θ-tantalum nitride (P-6m2); LDA; density of states within about 0.2 eV of the Fermi level: 0.038 states/eV per atom
Ga2AlIn3N6 (P31m); GW (G0W0 from PBE); calculated band gap: 1.11 eV